We ran DFT (r2SCAN) on YbIr6Si4 in P-6m2, hexagonal and found that its atomic volume is 15 Å^3/atom.
When LaNiGeSi in Cmcm, orthorhombic is calculated with DFT (r2SCAN), the optical absorption per unit volume of a small spherical particle in water between 400 and 700 nm is 15 μm²/μm³ and the optical absorption per unit volume of a small spherical particle in water between 700 and 1350 nm is 6.6 μm²/μm³.
When FeRu4Zn2Ge in P4/mmm, tetragonal is calculated with DFT (r2SCAN), the Ge-site V_zz is 0.16 ×10²¹ V/m², the EFG asymmetry parameter η at the Ge site is 0.76, the absolute value of eQV_zz/h at the germanium nucleus is 0.766 MHz and the maximum germanium nuclear quadrupole resonance (NQR) frequency is 0.121 MHz.
When SrPtSeO6 in P312, trigonal is calculated with DFT (r2SCAN), the Sr-site V_zz is -8.40 ×10²¹ V/m², the EFG asymmetry parameter η at the Sr site is 0.00, the absolute value of eQV_zz/h at the strontium nucleus is 62.0 MHz, the maximum strontium nuclear quadrupole resonance (NQR) frequency is 10.3 MHz, the Se-site V_zz is 4.19 ×10²¹ V/m² and the EFG asymmetry parameter η at the Se site is 0.00.
We ran DFT (r2SCAN) on TiV3Ge2C2 in P3m1, trigonal and found that its average Bader charge of Ti is 1.50 e, its average Bader charge of V is 1.29 e, its average Bader charge of Ge is -0.85 e and its average Bader charge of C is -1.83 e.
We ran r2SCAN+U on K2UWO6 in I4/mmm, tetragonal and found that its 3p orbital population per K atom (occupied states) is 6.0, its VBM-referenced center of mass of the occupied K 3p partial DOS is -13.31 eV, its 6d orbital population per U atom (occupied states) is 1.6, its VBM-referenced center of mass of the occupied U 6d partial DOS is -4.63 eV, its 5f orbital population per U atom (occupied states) is 2.6 and its VBM-referenced center of mass of the occupied U 5f partial DOS is -2.33 eV.
When AgCoCl4 in P2/c, monoclinic is calculated with r2SCAN+U+rVV10 shifted to the HSE06 gap, the zero-frequency electronic refractive index is 2.34, the ε_∞ is 5.46, the real refractive index (589 nm) is 2.09, the long-wavelength birefringence is 0.321, the refractive-index anisotropy at 589 nm is 0.581 and the direct absorption onset at α = 1 μm⁻¹ is 1.38 eV.
When Zr2Cu2GeSiAs2 in P-4m2, tetragonal is calculated with DFT (r2SCAN), the lightness (L*) is 75, the CIELAB a* is -2, the CIE 1976 b* coordinate is 3 and the CIELAB chroma C* is 4.
We ran DFT (r2SCAN) on SrAuAl3 in I4mm and found that its R(450 nm) is 55 %, its R(550 nm) is 59 %, its R(633 nm) is 59 % and its R(650 nm) is 58 %.
When LaRuIr2Ga4 in R-3m, rhombohedral is calculated with DFT (r2SCAN), the Drude plasma energy ħΩ_p is 3.78 eV, the rms Fermi velocity ⟨v_F²⟩^(1/2) is 5.11 ×10⁵ m/s, the ρ_0λ product is 18.3 ×10⁻¹⁶ Ω m², the minimum plasma frequency is 2.37 eV, the plasma frequency along the direction where it is highest is 4.32 eV and the ρλ product along the best axis is 14.3 ×10⁻¹⁶ Ω m².
When AgScCr2O7 in C2, monoclinic is calculated with r2SCAN+U, the elastic shear modulus is 32.7 GPa, the modulus of elasticity in tension is 88.3 GPa, the Poisson's coefficient ν is 0.35, the mass per unit volume is 4.14 g cm⁻³, the bulk modulus (K) is 95.3 GPa and the universal elastic anisotropy index is 1.1.
When CaCoF5 in Cm, monoclinic is calculated with r2SCAN+U shifted to the HSE06 gap, the direct absorption onset at α = 1 μm⁻¹ is 4.38 eV, the computed excess of the optical onset over the energy gap is 0.05 eV, the direct absorption onset at α = 10 μm⁻¹ is 4.47 eV, the coefficient of direct absorption for 589 nm light is 0.00 per μm and the photovoltaic efficiency limit of a 0.5 μm film from direct optical transitions is 0.0 %.